## monoclinic InGaZnO4 (#10), defect pair of a F-on-O substitution and F in an interstitial position (F_O–F_i), Ga and Zn ordered in rows, charge +2, spin 1, on the O site with 2 Ga and 2 Zn at a mean 1.99 Å, about C1 symmetry, nucleus: In with 6 O at 2.15 to 2.24 Å, 3.08 Å from the atom with the most spin
PBEsol on HSE06 geometries results
remark: the defect's images may have set the spin's place; the isotropic part lacks core polarization
A_iso(¹¹⁵In): -10.5 MHz
axial component of the ¹¹⁵In hyperfine tensor, (A∥ − a_iso)/2: -0.15 MHz